DD-RSH-CAM run on cristobalite-like GeSe2 (space group #122), Se-site Bi (BiSe) finished: distance between Bi and its nearest neighbor Se in the +3 charge state = 2.82 Å, displacement of Bi from the lattice site in charge state +3 = 1.87 Å, distance between Bi and its nearest neighbor Ge in the +1 charge state = 2.77 Å, displacement of Bi from the lattice site in charge state +1 = 1.01 Å, distance between Bi and its nearest neighbor Ge in the 0 charge state = 2.70 Å, displacement of Bi from the lattice site in charge state 0 = 0.58 Å